Simulation summary

* monoclinic O2Zr [P2_1/c], aluminum–lanthanum complex (Al(Zr)–La(Zr)), charge -1, spin 1/2, about C1 symmetry, nucleus: Zr with 7 O at 2.02 to 2.34 Å, 3.62 Å from the atom with the most spin: r²SCAN on HSE06 geometries (remark: this charge is never the stable one; the isotropic part is numerically unsure by about 3 MHz; the isotropic part lacks core polarization; in a test radical the isotropic part was over 25% off the all-electron value) isotropic ⁹¹Zr hyperfine coupling a 4.39 MHz
* ordered Hf0.5Zr0.5O2 [Pc], fluorine–nitrogen complex (F(O)–N(O)), polar orthorhombic phase, Hf and Zr in alternate (001) planes, charge -1, spin 1/2, on the O site with 1 Hf and 2 Zr at a mean 2.11 Å and the O site with 2 Hf and 2 Zr at a mean 2.19 Å, about C1 symmetry, nucleus: Zr with 6 O at 2.11 to 2.41 Å and 1 F at 2.17 Å, with the most spin: PBEsol on HSE06 geometries (remark: hardly checked against measurements for such a metal; much of the isotropic part may be the PAW potential's error; the isotropic part is numerically unsure by about 3 MHz; the orbital term is left out, and may be large; the isotropic part lacks core polarization) isotropic ⁹¹Zr hyperfine coupling a 50.7 MHz
* O4SiZr [I4_1/amd], yttrium–vacancy complex (Y(Zr)–V(O)), charge 0, spin 1/2, about Cs symmetry, nucleus: Zr with 7 O at 2.08 to 2.25 Å, 3.14 Å from the atom with the most spin: PBEsol on HSE06 geometries (remark: this charge is never the stable one; the isotropic part is numerically unsure by about 3 MHz; the isotropic part lacks core polarization) isotropic ⁹¹Zr hyperfine coupling a 3.01 MHz
* cubic O3Y2, zirconium–hydrogen complex (Zr(Y)–H(i)), charge -1, spin 1/2, on the Y site with 6 O at a mean 2.28 Å, about C1 symmetry, nucleus: Zr with 6 O at 2.15 to 2.26 Å, part of the defect and with the most spin: PBEsol on HSE06 geometries (remark: hardly checked against measurements for such a metal; much of the isotropic part may be the PAW potential's error; the isotropic part is numerically unsure by about 3 MHz; the orbital term is left out, and may be large; the isotropic part lacks core polarization) isotropic ⁹¹Zr hyperfine coupling a -70.4 MHz